{"formula": "trigonal SrCu2As2", "sg": "P-3m1, No. 164", "case": "S_As center, 8.33% S", "xc": "PBEsol", "mean density of states in a window of roughly ±0.4 eV centred on E_F [states/eV per atom]": 0.620}